DFT results

Zr$_{5}$CN$_{4}$ [C2/m, monoclinic]
functional: GGA-PBEsol
shortest Zr–X distance (X in the first shell): 2.266 angstrom
first-shell Zr bond distance (max.): 2.315 angstrom

Pb3Zr2TiO9 [Cm]
functional: GGA-PBE
shortest Zr–X distance (X in the first shell): 2.022 angstrom
first-shell Zr bond distance (max.): 2.265 angstrom

Ti$_{2}$ZrHfO$_{8}$ [Pm, monoclinic]
functional: GGA-PBEsol
shortest Zr–X distance (X in the first shell): 1.963 angstrom
first-shell Zr bond distance (max.): 2.114 angstrom